Compound; Symmetry; System; Theory; Result; experiment
Cs2NaAlP2; #72; -; r²SCAN; optical dielectric constant calculated with r2SCAN 5.71; -
KNiAs; #129; -; r2SCAN+rVV10, from the Fermi surface; mean intraband plasma frequency 3.95 eV; -
MgCN2; #194; -; r²SCAN; ΔH_f -0.75 eV/atom; MgCN2 (R-3m): formation enthalpy -60.3 kcal/mol (298 K)
LiPdH2; R-3m; -; r²SCAN; mean atomic volume 8.8 A^3/atom; -
ordered Cs0.5Rb0.5Au; #225; -; r²SCAN; ΔH_f -0.32 eV/atom; -
Y2SbI2; #164; -; r2SCAN+rVV10; mean atomic volume 34.4 A^3/atom; -
ordered NbSe1.5S1.5; #6; -; GGA-PBE; mean atomic volume 21.9 A^3/atom; -
TlIF6; #148; -; HSE; calculated E_g (direct) 4.86 eV; -
TmPt2Al; #225; -; r²SCAN; "volumetric mass density 14.05 g/cm^3; energy above the convex hull of competing phases 192 meV/atom; D(E_F) 0.42 per eV per atom"; -
ordered NbOI0.5Br1.5; #1; -; r2SCAN+D4; net magnetization 0.00 μB/atom; -
SmTh; Fd-3m; -; r²SCAN; "volumetric mass density 9.73 g/cm^3; D(E_F) 1.34 per eV per atom"; -
MnWN2; #160; -; r²SCAN; "electron effective mass for density of states calculations 3.63 mₑ; effective electron mass m_n* in the direction of lowest mass 0.63 mₑ; largest principal value of the conduction-band effective mass tensor 2.29 mₑ; energy separation to the next conduction band at the CBM 0.69 eV; DOS effective mass m_d* for holes 1.07 mₑ; smallest principal effective mass of holes 0.75 mₑ"; -
YB3O6; #5; -; GGA-PBEsol; static k value 5.9; -
ScZr; #51; -; r2SCAN+rVV10; mean atomic volume 23.6 A^3/atom; -
LiNi2FeO6; #148; -; r2SCAN+U; "volumetric mass density 4.40 g/cm^3; energy above the convex hull of competing phases 110 meV/atom"; -
ScCuGe; #129; -; GGA-PBEsol; line resistivity at 8 nm linewidth and 300 K (square cross-section) 39.4 μΩ·cm; -
Ca3Au5; #189; -; PBEsol with the coupling to phonons; Sommerfeld constant γ 7.59 mJ/(mol K²); -
RbICl2; #166; -; HSE; calculated E_g (direct) 3.49 eV; -
YGeSb; Cmcm; -; r2SCAN+rVV10; mean atomic volume 23.9 A^3/atom; -
TaSeS; P3m1; -; LDA; mean atomic volume 19.1 A^3/atom; -
Sr2RhPtH6; #225; -; GGA-PBEsol; net magnetization 0.00 μB/atom; -
Li2CuVO4; I-42m; -; HSE; calculated E_g (direct) 2.54 eV; -
LiBeSb; P63mc; -; r²SCAN; ΔH_f -0.33 eV/atom; -
LuGaSeS; #160; -; r²SCAN; mean atomic volume 25.1 A^3/atom; -
AcPdSn; #44; -; PBEsol, at 300 K with vibrations; finite-temperature volume V at 300 K (DFT-PBEsol, vibrations included) 26.00 A^3/atom; -
CsSnBr3; #63; -; r2SCAN+rVV10; calculated Kane energy at the minimum direct band gap 4.03 eV; -
RaMoO4; #141; -; r²SCAN; "volumetric mass density 5.25 g/cm^3; energy above the convex hull of competing phases 38 meV/atom; crystal binding energy relative to isolated atoms 5.75 eV/atom"; -
NiAs-type NiTe; -; -; r2SCAN+rVV10; "signed spin polarisation of the current (majority +, minority −) 0.0 %; root-mean-square band velocity at E_F 5.26 10⁵ m/s; minimum plasma frequency over all directions 5.16 eV; resistivity × mean free path (ρλ) 9.4 10⁻¹⁶ Ω m²; ρλ figure of merit along the optimum axis 7.3 10⁻¹⁶ Ω m²; highest ρλ among the transport axes 10.9 10⁻¹⁶ Ω m²"; -
Rb2SiO3; Cmcm; -; r2SCAN+rVV10; net magnetization 0.00 μB/atom; -
SbOI; #129; -; r2SCAN+D4; calculated energy band gap 1.52 eV; -
SrPd2Bi2; #129; wavelength: 633, thickness: 10; GGA-PBE; "CIELAB chroma 5; solar-weighted absorptance of a planar surface 43 %; luminous transmittance T_lum at a film thickness of 10 nm 44 %; bandwidth of hyperbolic dispersion 0.00 eV"; -
LaRh2B2C; #139; -; r²SCAN; intrinsic resistivity at 300 K 15.6 μΩ·cm; -